C6H12N4O6 [P21/c] by HSE06 → computed energy gap 3.93 eV
Al9Ir3Sr2 [Cmcm, no. 63] by r2SCAN → computed energy gap 0.00 eV
CaGeN2 [Pna2_1, no. 33] by HSE06 → computed energy gap 4.24 eV
Ba2TiS4 [Pnma] by HSE06 → computed energy gap 2.95 eV
Br6MnNaTl [P312, no. 149] by r2SCAN+U+rVV10 → computed energy gap 0.61 eV
Br5CsPu2 [Immm, no. 71] by HSE06 → computed energy gap 1.10 eV
C11H12AgBrN2 [P-1] by HSE06 → computed energy gap 3.87 eV
OsOF4 [P21/c] by HSE06 → computed energy gap 2.56 eV
BaZnGaF7 [P21/c] by HSE06 → computed energy gap 7.41 eV
In9Ir4Y11 [Cmmm, no. 65] by r2SCAN → computed energy gap 0.00 eV
F6K2ScTl [R-3, no. 148] by r2SCAN → computed energy gap 5.29 eV
Cl6CuMoRb [C2, no. 5] by HSE06 → computed energy gap 1.64 eV
Sc5Pt6In [Immm] by r2SCAN → computed energy gap 0.00 eV
Sr2FeAuO6 [C2/m] by r2SCAN+U → computed energy gap 0.99 eV
HfLi6N6Ti2 [P-3, no. 147] by r2SCAN → computed energy gap 1.87 eV
AuCo4Ti [F-43m, no. 216] by r2SCAN → computed energy gap 0.00 eV